Calculated properties

1. Mg3CdSe4 (magnesium cadmium selenide) (P-43m), Sb dopant on a Se site, site fraction 1/16: optB88-vdW (remark: doubtful: it includes the strain energy of another functional's geometry) substitution energy E_sub 3.20 eV
2. VPt4SSe9 (P3m1), As dopant on a Se site (site 8 of 9), site fraction 1/27: r2SCAN+rVV10 (remark: doubtful: it includes the strain energy of another functional's geometry) substitution energy E_sub 0.41 eV
3. La-Rh-Sn compound LaRhSn2 (R-3m), Ag dopant on a Rh site, site fraction 1/8: r2SCAN+rVV10 substitution energy E_sub 0.97 eV
4. Ru-Cu compound Ru3Cu8 (C2/m), Ag dopant on a Ru site (next to 11 Cu and 1 Ru), site fraction 1/9: DFT-PBEsol substitution energy E_sub -0.38 eV
5. ScHfN2 (scandium hafnium nitride) (P4/mmm), Sn dopant on a Hf site, site fraction 1/8: MACE-MPA-0 (machine-learned potential) substitution energy E_sub 6.09 eV
6. GeSi3C (R3m), Ga dopant on a Si site (site 3 of 6), site fraction 1/18: DFT-PBEsol (remark: doubtful: it relaxed to a cell whose proportions differ from the given one's by over 8%) substitution energy E_sub 0.53 eV
7. Mo3B2 (molybdenum boride) (P4/mbm), Al dopant on a Mo site (6-fold site), site fraction 1/18: DFT-r2SCAN substitution energy E_sub 0.91 eV
8. δ-WN, Sr dopant on a W site, site fraction 1/18: PET-MAD-S 1.6 (machine-learned potential) substitution energy E_sub -0.45 eV